First-principles data

Within r2SCAN, CrPd14Sn [P4/mmm, tetragonal] is found to have an average Bader volume of Cr of 10.8 Å3, an average Bader volume of Pd of 15.5 Å3 and an average Bader volume of Sn of 14.6 Å3.
Within r2SCAN, Ba6Sr2Cu7CoO24 [Pmm2, orthorhombic] is found to have an average Bader volume of Ba of 20.1 Å3, an average Bader volume of Sr of 15.2 Å3, an average Bader volume of Cu of 7.6 Å3, an average Bader volume of Co of 6.7 Å3 and an average Bader volume of O of 11.6 Å3.